First-principles data

Compound	Symmetry	System	Theory	Remark	Result
bare GaAs(110)	-	Si atom (bonded to N and 3 C) of intact adsorbed SiMe3(NMe2), coverage 0.74 per nm²	r2SCAN on r2SCAN+rVV10 geometries	-	ground-state q_Bader(Si) 2.84 e; net Bader charge of the core-ionized silicon atom, core-hole charge included 2.04 e; increase in the adsorbate's Bader electron population with the core hole (an overestimate of the charge transfer) 0.15
bare, unpassivated (110) RuAl	-	C atom (in C14H17Ru; bonded to H and 2 C, and to 2 Ru of the surface) of reacted Ru(EtCp)2 (split into C14H17Ru (on Al and Ru) and H (on Ru)), coverage 1.00 per nm²	r2SCAN ΔSCF on r2SCAN+rVV10 geometries	its lab check passed, but had no case like this; other products may be lower	C 1s core-level binding energy relative to E_F (calibrated against one experimental peak) 284.63 eV
O vacancy near the amorphous SiO2/amorphous InGaZnO4 interface (model 2)	-	2.3 Å into the amorphous InGaZnO4 from interface 1	HISS	one site in one model; a metastable level in HSE06; includes a wider rearrangement of the stack; the same calculation in HSE06 missed its lab check	E(+1/0) − E_V, with E_V of amorphous InGaZnO4 2.35 eV
decomposition of adsorbed CH2CNC to adsorbed CH2C and adsorbed CN on the Ni(111) surface	-	-	harmonic transition-state theory on RPBE//rev-vdW-DF2	-	log10 of the forward rate constant in s⁻¹ at 200 °C 9.5; log10 of the forward rate constant in s⁻¹ at 300 °C 10.3; log10 of the forward rate constant in s⁻¹ at 400 °C 10.8; log10 of the backward rate constant in site⁻¹ s⁻¹ at 300 °C and unit coverages 4.4
elementary step SiH4* → SiH3* + H* on Si-covered Mo(110) with 10.7 preadsorbed Si atoms per nm²	-	1.12 nm² cell	harmonic transition-state theory on rev-vdW-DF2	this method missed its lab check on clean surfaces' barriers	log10 of the forward rate constant in s⁻¹ at 200 °C 8.8; log10 of the forward rate constant in s⁻¹ at 300 °C 9.2; log10 of the forward rate constant in s⁻¹ at 400 °C 9.5; log10 of the backward rate constant in site⁻¹ s⁻¹ at 300 °C and unit coverages 1.9; log10 of the reaction probability per incident gas molecule at 300 °C -2.4
alpha-quartz silica	-	complex of Ge at the Si position and an O interstitial (Ge_Si–O_i), charge -1, spin 1/2, about C1 symmetry, nucleus: Si with 5 O at 1.64 to 1.79 Å, 1.7 Å from the atom with the most spin	HSE06	the isotropic part lacks core polarization	A_iso(²⁹Si) 49.6 MHz; anisotropic ²⁹Si hyperfine constant b (A∥ = a + 2b) -1.51 MHz
polar orthorhombic Hf0.5Zr0.5O2 (space group 29) with cation-site Yb at 12.5% and compensating O vacancies on 3.12% of the O sublattice	-	stress-free, one quasi-random Hf14Zr14Yb4O62 cell	PBEsol	not checked against measurements	bulk modulus (Voigt–Reuss–Hill average) 205 GPa; Hill-averaged shear modulus 87 GPa
amorphous mixed oxide of indium, gallium and zinc in the atomic proportions 1:3:6	-	O atom (bonded to 1 Ga and 3 Zn at 1.88 to 2.05 Å), defect-free, quenched sample 2	r²SCAN	such values missed their lab check; a learned potential made the glass	¹⁷O quadrupole coupling constant (C_Q) 3.01 MHz; asymmetry parameter η of the electric field gradient tensor 0.46
Si2H6* decomposition to SiH3SiH2* and H* on the (0001) face of ruthenium carrying 1.9 acetylacetonate groups per square nanometer	-	1.59 nm² cell, acac: acetylacetonate	RPBE//rev-vdW-DF2	an adsorbate has partly split; it may split as it lands	intrinsic activation energy of the surface step, from the adsorbed reactant 0.03 eV
copper	Fm-3m, #225	cleavage fracture on a (111) plane decorated with Mn_Cu substitutional defects, 4.52 Mn per nm² or 1 per 4 primitive cells of the plane, neutral cell, cut between atomic planes 2.06 Å apart	r²SCAN	not checked against measurements	Griffith work of fracture after relaxation (both fracture surfaces together) 2.99 J m⁻²
zinc blende AlN with Hf on 8.33% of the cation sites and C on 8.33% of the anion sites	-	stress-free, one quasi-random Al44Hf4C4N44 cell	HSE06 on r2SCAN+rVV10 geometries	not checked against measurements	ΔE relative to wurtzite 84.4 meV per formula unit
Lu-doped tetragonal (P42/nmc) HfO2 with Lu on 12.5% of cation sites and compensating vacancies on 3.12% of O sites	-	stress-free, one quasi-random Hf28Lu4O62 cell	r²SCAN	the same calculation in r2SCAN+rVV10 missed its lab check; the tetragonal cell is distorted, and is tetragonal only on average	average clamped static dielectric constant 24.7; lowest principal static dielectric constant at constant strain 23.0; median principal value of the static relative permittivity tensor, constant strain 24.8; maximum principal value of the clamped static dielectric tensor (constant strain) 26.2